Calculated properties

AlIn₄Sb₄As (Imm2, No. 44) by PBE → enthalpy of formation -0.1 eV/atom
CrLaSeO₆ (P3̄1c, No. 163) by PBE+U → net spin moment 0.3 μ_B/atom
SnGe2Si (Cm), +3% uniaxial strain along [100] by GFN1-xTB (tight binding) → E_strain 6.424 meV per atom, axial stress under uniaxial loading (tensile positive) 2.662 GPa
Fe3Au3O8 (R32), -3% biaxial strain in the (0001) plane by TPSS → computed energy band gap 0.0 eV
W₂SeTe₃ (P3m1, No. 156) by rev-vdW-DF2 → me* 0.44 m_e
HfGeO₄ (I4₁/a, No. 88), biaxially strained by +1.5% in the (001) plane by PBEsol → me* 0.74 m_e
LiNbO3-type SnMgO₃, under uniaxial strain of -2% in the [0001] direction by PBE (remark: doubtful) → lowest q = 0 optical phonon frequency ν_opt (minus sign if imaginary) 181.1 cm⁻¹
gamma-TiAl (P4/mmm) by MACE-MPA-0 (machine-learned potential) → relative energy E_rel (reference: P6̄m2 structure) -152.2 meV per atom
PtCu (Pm-3m), at 12 GPa by WC → DOS within ~0.2 eV of EF 1.053 states/eV per atom, average vF 3.179 10⁵ m/s
Ba3WS6 (Fm-3m) by r2SCAN → enthalpy of formation -1.5 eV/atom
NaSi₂N₃ (Cmc2₁, No. 36), shear strain of +1.12% between the [100] and [001] directions by HSE06@PBE → computed minimum direct energy gap 5.803 eV
Cs2Ni2Cl3I3 (Cm), spins ferromagnetic by r2SCAN → net spin moment 0.4 μ_B/atom
WSTe, nanosheet by PET-MAD-S 1.6+D3(BJ) (machine-learned potential) (remark: without LO-TO splitting) → ω_max(Γ) 381 cm⁻¹
Ba2PbTi3O9 (P4/mmm) by PBEsol (remark: without LO-TO splitting) → ω_max(Γ) 699 cm⁻¹
ZrSi₃C₄ (Pm, No. 6), pressure: 3 GPa by PBEsol → volume 12 Å³/atom
RbBiTe2 (P63/mmc) by PBEsol → me* 0.14 m_e